Calculated properties

formula  space group  case  method  remark  result
wurtzite GaN with Be on 12.5% of the cation sites and compensating vacancies on 4.17% of the N sites  -  stress-free, one quasi-random Ga42Be6N46 cell  DFT (LDA)  not checked against measurements  thickness-extensional coupling factor squared, k_t² 1.7 %
C$_{2}$H$_{4}$* on Co/Si-terminated CoSi(100) with Si* preadsorbed at 15.4 nm⁻²  -  supercell area of 1.17 nm²  rev-vdW-DF2  the surface itself rearranges  q$_{Bader}$(ads) -1.23 e; work function change upon adsorption, ΔΦ -0.24 eV; wavenumber of the stiffest harmonic adsorbate mode 2978 cm-1
amorphous In-Ga oxide (In:Ga = 3:1)  -  In atom (neighbours O at 2.05, 2.10, 2.11, 2.11 and 2.22 Å; nearest metal In at 3.16 Å; 4.99 Å from the defect) at an O vacancy (charge +1; the missing O was bonded to 2 In and 2 Ga; nearest metals Ga at 1.8 Å, Ga at 2.2 Å, In at 2.5 Å, In at 2.6 Å and In at 3.6 Å)  HSE06 on r2SCAN geometries  not checked against measurements; a learned potential made the glass; it may ionize in a larger cell; this method's Ga and In couplings were 30 to 70% too small in two measured radicals; the isotropic part lacks core polarization; this form is never the stable one in HSE06  a$_{iso}$(¹¹⁵In) 189 MHz; principal ¹¹⁵In hyperfine coupling constant of least magnitude 186 MHz; ¹¹⁵In hyperfine interaction along the principal axis of second-strongest coupling 186 MHz; largest-magnitude principal value of the ¹¹⁵In hyperfine tensor 196 MHz
WOCl$_{4}$ adsorbed on a bare anatase TiO$_{2}$(101) slab  -  adsorbed without dissociation, 0.86/nm²  r2SCAN+rVV10  not checked against measurements; partly dissociated, with a bond stretched by over 18%; at best metastable, as a reacted form is lower in r2SCAN+rVV10  adsorption energy E$_{ads}$ (negative = exothermic) -1.76 eV
MgO  -  point defect As$_\text{O}$, q = -1, n$_{def}$ = 1 × 10²⁰ cm⁻³, no scattering by free carriers  PBEsol (partly with r2SCAN force constants) + T-matrix and Boltzmann transport  the same calculation in r2SCAN missed its lab check on dopants that give free carriers; the defect's scattering is probably a little low  reduction in lattice thermal conductivity at 300 K 35 %; extra thermal resistivity at T = 300 K 10 m K/kW
LaMgCu$_{2}$  P6$_{3}$/mmc, no. 194  relaxed using the r2SCAN functional  LAK  -  resistivity–mean free path product for transport along a, constant-λ approximation 10.7 ×10⁻¹⁶ Ω m²; ρλ along the c axis at constant λ 24.8 ×10⁻¹⁶ Ω m²; product of bulk resistivity and electron mean free path ρ$_{0λ}$ (constant λ, conductivity averaged over directions) 13.2 ×10⁻¹⁶ Ω m²
c-In$_{2}$O$_{3}$  -  N$_\text{O}$–N$_\text{O}$ pair, charge +3, spin 1/2, about C1 symmetry, nucleus: N with 1 N at 1.18 Å and 2 In at 2.34 to 2.45 Å, part of the defect, 1.18 Å from the atom with the most spin  DFT-HSE06  -  ¹⁴N Fermi contact hyperfine constant 7.16 MHz; b(¹⁴N) in A∥ = a + 2b 23.1 MHz; ¹⁴N NQCC 5.08 MHz; η$_{Q}$ 0.05; N↑ − N↓ in the atom's Voronoi cell 0.410 electrons; s-orbital spin population in the atom's PAW sphere 0.007 electrons
rutile TiO$_{2}$ with 1 Ti replaced by Mg and 2 by Sb in a supercell of 8 formula units  -  stress-free orthorhombic cell (Imm2), most stable ordering examined  HSE06 on r2SCAN+rVV10 geometries  not checked against measurements  calculated bandgap energy 3.67 eV
the gas-phase ion-pair formation e⁻ + SiMe2(OH)2 → SiMe2(OH)⁺ + OH⁻ + e⁻  -  -  B2GP-PLYP-D3(BJ)//ωB97X-D3(BJ)  not checked against measurements  0 K thermochemical threshold energy 10.08 eV
alpha-quartz SiO2  P3221  Mg on Si's site next to P on Si's site, charge -1, atom: O with 1 P at 1.47 Å and 1 Mg at 1.97 Å, 1.5 Å from the defect  r2SCAN ΔSCF  such values missed their lab check  binding-energy shift of the O 1s photoemission peak from its position in the defect-free material -1.17 eV; O 1s initial-state CLS vs. defect-free bulk -1.15 eV; final-state term of the O 1s CLS (referenced to the defect-free bulk) -0.02 eV
the gas-phase dissociative ionization e⁻ + APTES → CH3CH2OSi(CH2CH2)(OCH2CH3)2⁺ + CH2NH2 + 2 e⁻  -  parent molecule: (3-aminopropyl)triethoxysilane  ωB97M-V//ωB97X-D3(BJ)  not checked against measurements  0 K thermochemical threshold energy 9.64 eV
the gas-phase dissociative electron attachment e⁻ + Si2F6 → SiF3SiF2⁻ + F  -  parent molecule: hexafluorodisilane  r2SCAN-D4//ωB97X-D3(BJ)  not checked against measurements  0 K thermochemical threshold energy 4.34 eV
initially bare diamond(100), with symmetric dimers (2×1), after adsorbing 15.8 H per nm²  -  removal of one surface atom as CH4(g), 1.01 nm² cell  HSE06//r2SCAN+rVV10  not checked against measurements; an upper bound; r2SCAN+rVV10's magnetism here may be an artefact  lowest-energy removal cost among the sites examined, any ligands taken off the surface 8.96 eV
W(110) whose terrace holds 0.9 Cl atoms per nm²  -  etch step *WOCl + *Cl → WOCl2(g) (the W is an adatom, and takes Cl from the terrace), 1.13 nm² supercell  r2SCAN+rVV10  -  net Bader charge on the reacting Cl atom at the saddle point -0.59 e
Si(SiH$_{3}$)$_{3}$-H + H2O (aqueous Si–H cleavage, HF-assisted, Si cluster model)  -  3 additional explicit water molecules, 1 M etchant, direct pathway without an adduct, not the lowest path found  ωB97M-V/SMD//B3LYP-D4  this method missed its lab check  overall free-energy barrier ΔG‡ (25 °C, largest climb from the reactants or any earlier minimum) 148.4 kJ/mol
conversion of adsorbed AlH(CH$_{3}$)$_{2}$Br and adsorbed TaBr$_{4}$ into adsorbed Ta(CH$_{3}$)Br$_{4}$ and adsorbed AlH(CH$_{3}$)Br on Al-terminated Al$_{3}$Ta(110)  -  -  rev-vdW-DF2  this method puts whole depositions too far uphill  energy change of the surface reaction, each species adsorbed on its own 0.57 eV